According to hybrid DFT (HSE06), the point defect F$_{C}$ in 3C-silicon carbide (space group No. 216) (3C polytype, charge +2, spin 1/2, about C3v symmetry, nucleus: C with 4 Si at 1.87 to 1.89 Å, 4.53 Å from the atom with the most spin, mean of 6 alike) (remark: probably depends on the cell's size) has a principal ¹³C hyperfine value (smallest in size) of 15.0 MHz, a principal ¹³C hyperfine value (middle in size) of 15.0 MHz, a principal ¹³C hyperfine value (largest in size) of 15.5 MHz and a core-polarization part of the isotropic ¹³C hyperfine coupling of 0.28 MHz.

According to hybrid DFT (HSE06), the Au$_{Si}$-C$_{i}$ complex in silicon-I (charge -2, spin 1/2, about Cs symmetry, nucleus: C with 3 Si at 1.81 to 1.86 Å, part of the defect and with the most spin) has a principal ¹³C hyperfine value (smallest in size) of 6.83 MHz, a principal ¹³C hyperfine value (middle in size) of 8.17 MHz, a principal ¹³C hyperfine value (largest in size) of 141 MHz and a core-polarization part of the isotropic ¹³C hyperfine coupling of -53.1 MHz.